Computed values

r2SCAN run on Zn2SiO4 in I-42d, (110) surface, ending in O over O and Zn finished: energy of filled surface states above the top of the valence band = 0.78 eV, average surface stress (f_xx + f_yy)/2 (positive in tension) = -1.1 N/m
r2SCAN run on MnCN2 (manganese carbodiimide) in R-3m, rhombohedral, (01-12) slab, N termination above MnC finished: energy of filled surface states above the top of the valence band = 0.21 eV, average surface stress (f_xx + f_yy)/2 (positive in tension) = 0.5 N/m
r2SCAN run on BaNb2V2O11 in R-3m, (01-12) surface, ending in half a plane of O over O finished: energy of filled surface states above the top of the valence band = 0.81 eV, average surface stress (f_xx + f_yy)/2 (positive in tension) = -1.3 N/m
r2SCAN run on RuSrO4 in I41/a, tetragonal, (1 0 1) slab, O termination above O, Ru and O finished: energy of filled surface states above the top of the valence band = 0.52 eV, average surface stress (f_xx + f_yy)/2 (positive in tension) = 0.9 N/m